Simulation summary

| Formula | Symmetry | Case | Functional | Result |
|---|---|---|---|---|
| Li6Mg2ZnSi3Te12 | I-4 | - | DFT-r2SCAN | magnetic moment 0.00 μB per atom |
| TbNiAl$_4$Ge$_2$ | R-3m | - | DFT-r2SCAN | 300 K resistivity of 8-nm-wide square nanowires calculated with the r²SCAN functional 36.2 μΩ·cm |
| RbAsOF$_2$ | P2$_1$2$_1$2$_1$ | (310)-oriented surface | DFT-r2SCAN | E$_{surf}$ 0.29 J m-2 |
| CaScC | R3m | - | DFT-r2SCAN | cell volume per atom 22.3 Å3/atom |
| RuB | P-6m2 | - | DFT-r2SCAN | formation enthalpy -0.36 eV atom⁻¹ |
| double perovskite Ba$_2$InTaO$_6$ | - | - | G0W0@r2SCAN (with r2SCAN's spin-orbit coupling added) | calculated smallest direct gap from G0W0 with spin-orbit coupling 6.31 eV; lowest direct bandgap relative to the fundamental bandgap (one-shot GW with spin-orbit interaction) 0.00 eV |
| NaBa$_7$Fe$_2$Ti$_3$Nb$_3$O$_{24}$ | R3m | - | r2SCAN+U | formation enthalpy -3.09 eV atom⁻¹ |
| K$_5$Ge$_2$Se$_5$ | P-1 | (120)-oriented surface | r2SCAN+rVV10 | E$_{surf}$ 0.36 J m-2 |